First-principles data

- bare (0001)-oriented titanium surface, ordered monolayer of the phosphonic acid C10H6F17O3P (R-PO(OH)2 → RPO3H* + ½ H2, R = 1H,1H,2H,2H-perfluorodecyl), packing density 2.25 molecules/nm², 1 per supercell: rev-vdW-DF2 (remark: r2SCAN+rVV10's magnetism here may be an artefact; without spin, though the layer may be magnetic) number of gauche bonds in the tails 0 per cell, mean number of bonds to the surface 6 per molecule, mean bond length from the molecule's O to the surface's Ti 2.26 Å
- bare (10-10)-oriented AlN surface, ordered monolayer of the carboxylic acid C12H24O3 (R-COOH → RCOO* + H*, R = 11-hydroxyundecyl, H* on a surface anion), packing density 2.59 molecules/nm², 2 per supercell: rev-vdW-DF2 number of gauche bonds in the tails 1 per cell, mean number of bonds to the surface 2 per molecule, mean bond length from the molecule's O to the surface's Al 1.88 Å
- diamond(111) with complete H termination of the top C atoms, one H each, ordered monolayer of the alkyne C12H5F17 (C-H* + R-C≡CH → C-CH=CHR*, R = 1H,1H,2H,2H-perfluorodecyl), packing density 3.65 molecules/nm², 2 per supercell: rev-vdW-DF2 number of gauche bonds in the tails 0 per cell, mean number of bonds to the surface 1 per molecule, mean bond length from the molecule's C to the surface's C 1.54 Å
- bare wurtzite ZnO(10-10), ordered monolayer of the sulfonic acid C4H10O3S (R-SO3H → RSO3* + H*, R = butyl, H* on a surface anion), 3.98 molecules per nm², 2 per cell: rev-vdW-DF2 number of gauche bonds in the tails 0 per cell, mean number of bonds to the surface 2 per molecule, mean bond length from the molecule's O to the surface's Zn 2.09 Å
- bare (111)-oriented palladium surface, ordered monolayer of the phosphonic acid C10H6F17O3P (R-PO(OH)2 → RPO3H* + ½ H2, R = 1H,1H,2H,2H-perfluorodecyl), packing density 2.54 molecules/nm², 1 per supercell: rev-vdW-DF2 (remark: r2SCAN+rVV10's magnetism here may be an artefact; without spin, though the layer may be magnetic) number of gauche bonds in the tails 0 per cell, mean number of bonds to the surface 2 per molecule, mean bond length from the molecule's O to the surface's Pd 2.13 Å
- bare Ta(110), ordered monolayer of the thiol C6H5F9S (R-SH → RS* + ½ H2, R = 1H,1H,2H,2H-perfluorohexyl), 3.26 molecules per nm², 1 per cell: rev-vdW-DF2 number of gauche bonds in the tails 0 per cell, mean number of bonds to the surface 4 per molecule, mean bond length from the molecule's S to the surface's Ta 2.59 Å
- bare Ga2O3(010) in its β phase, ordered monolayer of the phosphonic acid C18H39O3P (R-PO(OH)2 → RPO3H* + H*, R = octadecyl, H* on a surface anion), packing density 1.46 molecules/nm², 1 per supercell: rev-vdW-DF2 (remark: protons moved, so the layer isn't quite the equation's product) number of gauche bonds in the tails 0 per cell, mean number of bonds to the surface 2 per molecule, mean bond length from the molecule's O to the surface's Ga 1.85 Å
- bare TiN(100), ordered monolayer of the alkyne C12H5F17 (R-C≡CH → RCC* + ½ H2, R = 1H,1H,2H,2H-perfluorodecyl), 2.8 molecules per nm², 1 per cell: rev-vdW-DF2 number of gauche bonds in the tails 0 per cell, mean number of bonds to the surface 3 per molecule, mean bond length from the molecule's C to the surface's Ti 2.43 Å
- bare (0001)-oriented cobalt surface, ordered monolayer of the alcohol C18H38O (R-OH → RO* + ½ H2, R = octadecyl), packing density 5.44 molecules/nm², 2 per supercell: rev-vdW-DF2 number of gauche bonds in the tails 0 per cell, mean number of bonds to the surface 3 per molecule, mean bond length from the molecule's O to the surface's Co 2.02 Å
- uncoated rutile-phase TiO2(110), ordered monolayer of the carboxylic acid C7H5F9O2 (R-COOH → RCOO* + H*, R = 1H,1H,2H,2H-perfluorohexyl, H* on a surface anion), packing density 2.61 molecules/nm², 1 per supercell: rev-vdW-DF2 (remark: sensitive to the slab's thickness) number of gauche bonds in the tails 0 per cell, mean number of bonds to the surface 2 per molecule, mean bond length from the molecule's O to the surface's Ti 2.07 Å
- bare GaN(10-10), ordered monolayer of the thiol C10H5F17S (R-SH → RS* + H*, R = 1H,1H,2H,2H-perfluorodecyl, H* on a surface anion), 2.03 molecules per nm², 1 per cell: rev-vdW-DF2 number of gauche bonds in the tails 0 per cell, mean number of bonds to the surface 1 per molecule, bond length from the molecule's S to the surface's Ga 2.25 Å
- pristine α-Al2O3(1-102), ordered monolayer of the carboxylic acid C13H26O2 (R-COOH → RCOO* + H*, R = dodecyl, H* on a surface anion), packing density 2.74 molecules/nm², 2 per supercell: rev-vdW-DF2 number of gauche bonds in the tails 0 per cell, mean number of bonds to the surface 2 per molecule, mean bond length from the molecule's O to the surface's Al 1.90 Å
- bare (110)-oriented niobium surface, ordered monolayer of the phosphonic acid C18H39O3P (R-PO(OH)2 → RPO3H* + ½ H2, R = octadecyl), packing density 3.72 molecules/nm², 2 per supercell: rev-vdW-DF2 number of gauche bonds in the tails 0 per cell, mean number of bonds to the surface 3 per molecule, mean bond length from the molecule's O to the surface's Nb 2.26 Å
- bare (111)-oriented nickel surface, ordered monolayer of the thiol C11H24S (R-SH → RS* + ½ H2, R = undecyl), packing density 5.5 molecules/nm², 2 per supercell: rev-vdW-DF2 number of gauche bonds in the tails 0 per cell, mean number of bonds to the surface 3 per molecule, mean bond length from the molecule's S to the surface's Ni 2.27 Å
- bare ZrN(100), ordered monolayer of the amine C4H11N (R-NH2 → RNH2*, R = butyl), 3.18 molecules per nm², 1 per cell: rev-vdW-DF2 number of gauche bonds in the tails 0 per cell, mean number of bonds to the surface 1 per molecule, bond length from the molecule's N to the surface's Zr 2.46 Å